- Bi2InS4I(010) surface [C2/m, no. 12], 3.9 Å thick: DFT (LDA) (remark: doubtful: it includes the strain energy of another functional's geometry) surface energy 0.36 J/m²
- Zr6RuIn2 [P-62m]: BLYP formation energy -0.27 eV atom⁻¹
- Ca2PtZn3Ga4 [P-4m2], Zr substituting for Ca, 1 in 8: DFT-PBEsol (remark: doubtful) substitution energy 0.66 eV
- Li-aegirine (LiFeSi2O6) [C2/c, no. 15]: mBEEF (remark: not the ground state) maximum local spin moment 4.190 μ_B
- NaLiZnTe2 [P3m1], (11-20) surface, 6.6 Å film: DFT-PBEsol ionization potential (IP) 5.06 eV
- intermetallic Hf3Co2Au3(10-10) surface [P-62m, no. 189], 18.0 Å thick: DFT-r2SCAN WF 3.95 eV
- intermetallic Y5Ir2In4 [Pbam, no. 55]: r²SCAN+SOC density of states N(E) averaged over approximately EF ± 0.4 eV 0.520 states/eV per atom
- InGeTe3 [R-3], sheet, 2 layers: SCAN ionization potential (IP) 5.45 eV
- Heusler ErPd2In(110) surface, 9.4 Å thick: DFT-PBEsol total magnetic moment per atom 0.64 μ_B/atom
- Ge8SSe5Te2 [Pm, no. 6], Sb_{Ge} (site 6 of 8), on 1 of 16 sublattice sites: AK13 calculated largest gap near EF 0.690 eV, calculated highest occupied to lowest unoccupied eigenvalue gap 0.000 eV
- CsSnSb (cesium tin antimonide) [P63mc, no. 186], Te_{Sb}, on 1 of 8 sublattice sites: TASK (remark: doubtful: the moment doesn't fit the electron count, so bands are partly filled on this k-mesh) calculated highest occupied to lowest unoccupied eigenvalue gap 0.000 eV
- intermetallic PdAuAg(100) surface [C2, no. 5], 4.6 Å thick: BEEF-vdW (remark: doubtful: it includes the strain energy of another functional's geometry) surface energy 0.93 J/m²
- Te2SeSO8 [Cm, no. 8]: DFT-PBEsol formation energy -1.03 eV atom⁻¹
- RbMnAs (rubidium manganese arsenide) [P4/nmm, no. 129], V_{As}⁰, 24-atom supercell: DFT-PBEsol (remark: doubtful: this method may have relaxed the cell to another structure than the given one) avg. 1NN radial relaxation around the defect (+ outward, − inward) -0.002 angstrom, maximum host-atom displacement 0.057 angstrom
- intermetallic TiV2Ir [F-43m, no. 216], Cr_{V} (next to 4 Ti and 4 V), on 1 of 16 sublattice sites: BEEF-vdW (remark: doubtful: it includes the strain energy of another functional's geometry) substitution energy 0.05 eV
- SnGe11 [R3], In substituting for Sn, 1 in 4: DFT-HSE06 substitution energy 0.51 eV